First-principles data

| Crystal | System | Method | Remark | Result |
|---|---|---|---|---|
| gaseous GeF(NH2)3 | name: triaminofluorogermane | G0W0@ωB97X-D3(BJ)//ωB97X-D3(BJ) | not checked against measurements | electron binding energy of occupied level 7, numbered downward from the highest with degenerate levels taken together 26.7 eV; electron binding energy of occupied level 8, numbered downward from the highest with degenerate levels taken together 27.5 eV; electron binding energy of occupied level 9, numbered downward from the highest with degenerate levels taken together 35.4 eV |
| gaseous CH2FCN | name: fluoroacetonitrile | G0W0@ωB97X-D3(BJ)//ωB97X-D3(BJ) | - | electron binding energy of occupied level 7, numbered downward from the highest with degenerate levels taken together 18.7 eV; electron binding energy of occupied level 8, numbered downward from the highest with degenerate levels taken together 19.5 eV |
| gaseous SiH(NCO) | name: hydrido(isocyanato)silicon | G0W0@ωB97X-D3(BJ)//ωB97X-D3(BJ) | not checked against measurements | electron binding energy of occupied level 7, numbered downward from the highest with degenerate levels taken together 20.1 eV; electron binding energy of occupied level 8, numbered downward from the highest with degenerate levels taken together 29.2 eV; electron binding energy of occupied level 9, numbered downward from the highest with degenerate levels taken together 34.3 eV |
| gaseous Fe(OAc)3 | name: tris(acetato)iron | G0W0@ωB97X-D3(BJ)//ωB97X-D3(BJ) | not checked against measurements | electron binding energy of occupied level 7, numbered downward from the highest with degenerate levels taken together 12.9 eV; electron binding energy of occupied level 8, numbered downward from the highest with degenerate levels taken together 13.3 eV; electron binding energy of occupied level 9, numbered downward from the highest with degenerate levels taken together 13.9 eV; electron binding energy of occupied level 10, numbered downward from the highest with degenerate levels taken together 14.0 eV; electron binding energy of occupied level 11, numbered downward from the highest with degenerate levels taken together 14.2 eV; electron binding energy of occupied level 12, numbered downward from the highest with degenerate levels taken together 14.5 eV |